DFT results

Fe4Co3Mn (space group I4/mmm, no. 139) / MACE-MPA-0 (machine-learned potential) / shear modulus (VRH average) 91.29 GPa / VRH Young's modulus 234.2 GPa / elastic tensor component C11 333.9 GPa / elastic tensor component C12 54.74 GPa / elastic tensor component C13 149.7 GPa / elastic tensor component C33 239.7 GPa
Co2NiAgAl4 (space group Pmm2), on the lattice of Co2NiCuAl4 / MACE-MPA-0 (machine-learned potential) / shear modulus (VRH average) 77.99 GPa / VRH Young's modulus 208.9 GPa / isotropic Poisson ratio (VRH) 0.339 / polycrystalline P-wave velocity 6.881 km/s / vt (polycrystal) 3.393 km/s / Debye characteristic temperature from elastic data 495.1 K